Computed values

Calculations on the vacancy-zinc pair (V_N–Zn_Al) in w-AlN (+1 charge state, S = 1/2, symmetry close to Cs) with PBEsol on HSE06 geometries yield a net spin on all the Al atoms of 0.58 electrons, a net spin on all the N atoms of 0.30 electrons and a net spin on all the Zn atoms of 0.12 electrons.